Calculated properties

HISS run on near-interface Ga_Al in an a-Al2O3/a-InGa3Zn2O8 stack, 4.8 Å into the amorphous Al2O3 from interface 2, at a site bonded to 5 O (remark: one site in one model; shallow levels aren't counted) finished: stable charge across the gap of amorphous InGa3Zn2O8 = 0.00 e